Calculated properties

Formula	Space group	Case	Theory	Remark	Result
La2CF2	P-3m1	-	HISS+SOC	-	CBM effective mass 0.61 m₀
HP-clinoenstatite MgSiO3	-	at 8 GPa	PET-MAD-S 1.6 (machine-learned potential)	-	min. optical phonon freq. at Γ (imag. as negative) 172.9 cm-1
AuNi7	Fm-3m	-	HSE06	doubtful: the cells may be in different spin or electronic states, so their differences needn't come from the stated change	mean density of states in a window of roughly ±0.2 eV centred on E_F 0.213 states/eV per atom; spin polarisation in the vicinity of the Fermi level 16.26 %; highest spin magnetic moment among all atomic sites 1.188 μB
Cd3Be3SeTe5	P3m1	-	PBEsol	-	C13 30.99 GPa; C33 113.8 GPa; C44 16.16 GPa; Voigt-Reuss-Hill Poisson ratio ν_VRH 0.324; longitudinal wave velocity of the polycrystalline aggregate 3.640 km s⁻¹; speed of sound (shear waves, polycrystal) 1.858 km s⁻¹
WSi2C3	Imm2	-0.75% uniaxial strain along [001]	PET-OMat-S (machine-learned potential)	without LO-TO splitting	highest optical phonon frequency at Γ 748 cm-1
MoTi5Si2	P-4m2	-	optB86b-vdW	doubtful: it includes the strain energy of another functional's geometry	E_form -0.47 eV/atom
ZnRbSb	P63/mmc	on the lattice of KZnSb	r2SCAN	-	average nearest-neighbor distance 2.979 angstrom; mean bond length between the Rb site and its 12 nearest neighbours 3.714 angstrom
ordered ScIn0.5Ga0.5S3	Pm	-	rev-vdW-DF2	-	volume 23.5 Å³/atom
Al4CuTi	P4/mmm	-	r2SCAN	-	c-axis resistivity–mean free path product 17.66 10⁻¹⁶ Ω m²
ordered Mg2Sn0.5Ge0.5O4	F-43m	-	PBEsol+D3(BJ)	-	calculated E_gap 2.67 eV
ordered Sn0.5Ge0.5	P-6m2	-2% uniaxial strain along [0001]	optPBE-vdW	-	volume 29.9 Å³/atom
TiSiC2	P3m1	at 9 GPa	N12	-	volume 10.7 Å³/atom